Simulation summary

[DFT (r2SCAN)] CuCo(PO₄)₂ (No. 11), (010) surface plane, outermost layer O, subsurface O and CuCoP₂O₄: displacement of surface oxygen atoms away from the middle of the slab = -0.36 Å
[DFT (r2SCAN)] Sc₂SbSe (No. 62), (100) surface plane, outermost layer Sb (out of SbSe), subsurface Sc, Sc, Se (out of SbSe), SbSe, Sc, Sc, Sc, Sc, SbSe and SbSe: surface energy σ = 1.16 J m⁻²
[r2SCAN with HSE06 band edges] Zn2GeSiN4 (P21), Al on Zn's site, site 2a at 0.41 0.5 0.88, in equilibrium with the phases into which the crystal would decompose: formation energy ΔEf with the Fermi level at the center of the bandgap = 0.11 eV
[r2SCAN with HSE06 band edges] orthorhombic zinc monoantimonide (No. 61), Hᵢ: ε(1+/1-) − Ev = 0.17 eV, Ec − ε(1+/1-) = 0.45 eV
[DFT (r2SCAN)] La₃Ag₂In₄ (No. 12), (010) surface plane, outermost layer La₃Ag₂In₄, subsurface La₃Ag₂In₄: direction-averaged surface stress (tensile positive) = 1.0 N/m
[hybrid DFT (HSE06)] cubic BaSnO3 (Pm-3m), (100) surface, ending in SnO2 over BaO, from the bulk band edges: conduction band minimum below the vacuum level = 4.07 eV [observed: BaSnO3 (Pm-3m): electron affinity = 3.91 eV]
[r2SCAN+rVV10 with HSE06 band edges] InGeSe (R-3m), N on Se's site, in the growth that favours it most: formation energy ΔEf with the Fermi level at the center of the bandgap = 2.09 eV
[DFT (r2SCAN)] α-Al2O3 (R-3c), C on Al's site: metastable ε(1-/2-) − Ev = 5.25 eV
[DFT (r2SCAN)] InAl₃N₄ (No. 8), V_In×, at the In-rich extreme: defect formation enthalpy ΔHf = 5.69 eV
[DFT (r2SCAN)] PdSb2 (Pa-3), (111) surface, ending in half a plane of Sb over 3 Sb and, on the other side, ending in half a plane of Sb over Sb: mean E_surf = 0.85 J m⁻², mean tensile surface stress averaged over in-plane directions = 0.6 N/m
[hybrid DFT (HSE06)] rhombohedral tetraaluminium tricarbide, V_C, crystallographic site 6c, frac. coords. [0, 0, 0.22] (remark: further charges may be stable): ε(2+/1+) − Ev = 1.55 eV, Ec − ε(2+/1+) = 0.61 eV, ε(1+/0) − Ev = 1.82 eV, Ec − ε(1+/0) = 0.34 eV
[HSE06 on a learned potential's paths] MgIrGa2 (P21/c), Mg migration by the vacancy mechanism, path: the easiest: migration energy = 2.12 eV
[DFT (r2SCAN)] NiIr2F9 (P321), (01-12) surface, ending in IrF3 over F: magnetization integrated within the sphere around each topmost Ni atom = 1.67 μB
[r2SCAN with HSE06 band edges] alpha-trisilicon tetranitride, Oᵢ: number of singly occupied orbitals in the +1 charge state = 1, number of singly occupied orbitals in the 0 charge state = 0.00, number of singly occupied orbitals in the -2 charge state = 0.00
[DFT (r2SCAN)] tin(II) oxide (No. 129), ruthenium diffusing interstitially, tetragonal, charge state +1, unpaired electrons: 1 (remark: The search reached its limit of time before it had tried every likely hop, so a lower path is likelier than usual): migration barrier in the (0 0 1) plane = 0.92 eV
[DFT (r2SCAN)] Mg₆Ir (No. 63), (001) surface plane, outermost layer half a layer of Mg, subsurface Mg: displacement of surface magnesium atoms away from the middle of the slab = -0.08 Å